Task: estimate the transition-state theory on r²SCAN+rVV10 result for an Cu adatom at a close-packed step on Cu(100) with Al at alternate step-edge sites (remark: this method missed its lab check on barriers; the added element's arrangement is assumed).
Answer: periphery-diffusion hopping rate per path along the foot of the step at 25 °C 6.3e+06 s⁻¹, periphery-diffusion hopping rate per path along the foot of the step at 100 °C 9e+07 s⁻¹, periphery-diffusion hopping rate per path along the foot of the step at 250 °C 1.9e+09 s⁻¹ and periphery-diffusion hopping rate per path along the foot of the step at 400 °C 1e+10 s⁻¹

Q: What does transition-state theory on RPBE with PBEsol's prefactor give for a single Ta adatom at an A step (with a square microfacet) of Ru(0001) (remark: the same calculation in r2SCAN+rVV10 missed its lab check on barriers)?
A: The periphery-diffusion hopping rate per path along the foot of the step at 25 °C is 0.0020 s⁻¹, the periphery-diffusion hopping rate per path along the foot of the step at 100 °C is 2.2 s⁻¹, the periphery-diffusion hopping rate per path along the foot of the step at 250 °C is 6700 s⁻¹ and the periphery-diffusion hopping rate per path along the foot of the step at 400 °C is 570000 s⁻¹.

Q: What does transition-state theory on r²SCAN+rVV10 with PBEsol's prefactor give for Cu/Rh(100), single adatom at a close-packed step (remark: this method missed its lab check on barriers; the program warned about an electronic state; the slab's magnetism may be an artefact)?
A: The periphery-diffusion hopping rate per path along the foot of the step at 25 °C is 6200 s⁻¹, the periphery-diffusion hopping rate per path along the foot of the step at 100 °C is 380000 s⁻¹, the periphery-diffusion hopping rate per path along the foot of the step at 250 °C is 4.2e+07 s⁻¹ and the periphery-diffusion hopping rate per path along the foot of the step at 400 °C is 5.6e+08 s⁻¹.

Task: estimate the transition-state theory on PBEsol with r²SCAN+rVV10's prefactor result for an Mo adatom at a close-packed step on Mo(110) with Ag at alternate step-edge sites (remark: the same calculation in r2SCAN+rVV10 missed its lab check on barriers; the adatom is metastable, as it's lower once it enters or rearranges the surface; the added element's arrangement is assumed).
Answer: periphery-diffusion hopping rate per path along the foot of the step at 25 °C 0.0051 s⁻¹, periphery-diffusion hopping rate per path along the foot of the step at 100 °C 4.3 s⁻¹, periphery-diffusion hopping rate per path along the foot of the step at 250 °C 9600 s⁻¹ and periphery-diffusion hopping rate per path along the foot of the step at 400 °C 680000 s⁻¹

Q: What does transition-state theory on RPBE give for an isolated Ru atom adsorbed at the B-type ledge of Co(0001) (triangular microfacet geometry) (remark: the same calculation in r2SCAN+rVV10 missed its lab check on barriers)?
A: The periphery-diffusion hopping rate per path along the foot of the step at 25 °C is 4.7e+06 s⁻¹, the periphery-diffusion hopping rate per path along the foot of the step at 100 °C is 6.3e+07 s⁻¹, the periphery-diffusion hopping rate per path along the foot of the step at 250 °C is 1.2e+09 s⁻¹ and the periphery-diffusion hopping rate per path along the foot of the step at 400 °C is 6.3e+09 s⁻¹.

Q: What does transition-state theory on PBEsol with r²SCAN+rVV10's prefactor give for a lone iridium adatom at a close-packed Ir(100) step (remark: the same calculation in r2SCAN+rVV10 missed its lab check on barriers)?
A: The periphery-diffusion hopping rate per path along the foot of the step at 25 °C is 5.9e-07 s⁻¹, the periphery-diffusion hopping rate per path along the foot of the step at 100 °C is 0.0036 s⁻¹, the periphery-diffusion hopping rate per path along the foot of the step at 250 °C is 73 s⁻¹ and the periphery-diffusion hopping rate per path along the foot of the step at 400 °C is 18000 s⁻¹.

Task: estimate the transition-state theory on r²SCAN+rVV10 result for a single Au adatom at an A-type step on Au(111) (remark: this method missed its lab check on barriers).
Answer: periphery-diffusion hopping rate per path along the foot of the step at 25 °C 14000 s⁻¹, periphery-diffusion hopping rate per path along the foot of the step at 100 °C 650000 s⁻¹, periphery-diffusion hopping rate per path along the foot of the step at 250 °C 5.1e+07 s⁻¹ and periphery-diffusion hopping rate per path along the foot of the step at 400 °C 5.7e+08 s⁻¹

Q: What does transition-state theory on RPBE with r²SCAN+rVV10's prefactor give for a lone tungsten adatom at a close-packed W(110) step (remark: the same calculation in r2SCAN+rVV10 missed its lab check on barriers)?
A: The periphery-diffusion hopping rate per path along the foot of the step at 25 °C is 0.011 s⁻¹, the periphery-diffusion hopping rate per path along the foot of the step at 100 °C is 8.1 s⁻¹, the periphery-diffusion hopping rate per path along the foot of the step at 250 °C is 16000 s⁻¹ and the periphery-diffusion hopping rate per path along the foot of the step at 400 °C is 1e+06 s⁻¹.

Task: estimate the transition-state theory on r²SCAN+rVV10 with PBEsol's prefactor result for a single Al adatom at an A-type step on Al(111) with 50% Mn in the edge row, at every other site (remark: this method missed its lab check on barriers; the search for paths was incomplete; the adatom is partly embedded, or the surface buckles under it; the added element's arrangement is assumed).
Answer: periphery-diffusion hopping rate per path along the foot of the step at 25 °C 11000 s⁻¹, periphery-diffusion hopping rate per path along the foot of the step at 100 °C 630000 s⁻¹, periphery-diffusion hopping rate per path along the foot of the step at 250 °C 6.2e+07 s⁻¹ and periphery-diffusion hopping rate per path along the foot of the step at 400 °C 7.9e+08 s⁻¹

Q: What does transition-state theory on r²SCAN+rVV10 with PBEsol's prefactor give for an isolated W atom adsorbed at the B-type ledge of Pt(111) (triangular microfacet geometry) (remark: this method missed its lab check on barriers; the adatom is metastable, as it's lower once it enters or rearranges the surface; the slab's magnetism may be an artefact; the prefactor is assumed, and may be tenfold off)?
A: The periphery-diffusion hopping rate per path along the foot of the step at 25 °C is 110 s⁻¹, the periphery-diffusion hopping rate per path along the foot of the step at 100 °C is 14000 s⁻¹, the periphery-diffusion hopping rate per path along the foot of the step at 250 °C is 3.9e+06 s⁻¹ and the periphery-diffusion hopping rate per path along the foot of the step at 400 °C is 8.5e+07 s⁻¹.

Task: estimate the transition-state theory on RPBE with PBEsol's prefactor result for a single Rh adatom at a close-packed step of Ta(110) (remark: the same calculation in r2SCAN+rVV10 missed its lab check on barriers).
Answer: periphery-diffusion hopping rate per path along the foot of the step at 25 °C 3500 s⁻¹, periphery-diffusion hopping rate per path along the foot of the step at 100 °C 200000 s⁻¹, periphery-diffusion hopping rate per path along the foot of the step at 250 °C 2.1e+07 s⁻¹ and periphery-diffusion hopping rate per path along the foot of the step at 400 °C 2.7e+08 s⁻¹

Task: estimate the transition-state theory on RPBE result for a single Au adatom at an A step (with a square microfacet) of Ni(111) (remark: the same calculation in r2SCAN+rVV10 missed its lab check on barriers).
Answer: periphery-diffusion hopping rate per path along the foot of the step at 25 °C 8.7e+07 s⁻¹, periphery-diffusion hopping rate per path along the foot of the step at 100 °C 6.4e+08 s⁻¹, periphery-diffusion hopping rate per path along the foot of the step at 250 °C 6.3e+09 s⁻¹ and periphery-diffusion hopping rate per path along the foot of the step at 400 °C 2.2e+10 s⁻¹